{"formula": "bare silicon (001) surface with a 2×1 reconstruction", "case": "band of the Si-H stretch of SiH bonded to three Si (one mode per cell) at the reacting site after the step SiH4(g) → SiH3* + H* (at the two atoms of one dimer (bare Si and bare Si)), computational cell 2.4 nm² in area", "xc": "r2SCAN+rVV10", "remark": "not checked against measurements; this method's intensities are noisy on Si and Ge, and weak ones by twofold or more; the product may have lower forms", "infrared intensity (per cell, field normal to the surface) [km/mol]": 9.3}
{"formula": "α-cristobalite SiO2(101) with 4.9 NH2 per nm²", "case": "band of the wag of NH2 bonded to Si (mixed with the Si-N stretch of NH2 bonded to Si; 2 modes per cell) at the reacting site after the step N-H* + HfCl4 → N-HfCl3* + HCl, 1.6 nm² cell", "xc": "r2SCAN+rVV10", "remark": "not checked against measurements; one of several forms of this termination; the product may have lower forms; less sure, as it couples to atoms that were held", "infrared intensity (per cell, field normal to the surface) [km/mol]": 12}